Calculated properties

SnZnSSe, sheet, +2% uniaxial strain in its plane, at right angles to a shortest lattice vector, other dimensions held by DFT (PBEsol) => mean nearest-neighbour (NN) spacing 2.401 Å, z_max − z_min of the atomic positions 2.603 Å, shortest S–neighbor distance in the first coordination shell 2.282 Å, longest S–neighbour distance in the first coordination sphere 2.282 Å
Zn6Se3TeS2 (P2) by PET-OMat-S (machine-learned potential) => cell volume per atom 21.1 Å3/atom
BeO (F-43m), -1.6% biaxial strain in the (111) plane by DFT (PBE) => static k value 7.0 [measured: unstrained BeO (wurtzite, P63mc): static permittivity = 6.5 (293 K, at 1 MHz)]
Rb2Pd3Se4 (rubidium palladium selenide) (Fddd) by DFT (PBE) => theoretical bandgap 0.90 eV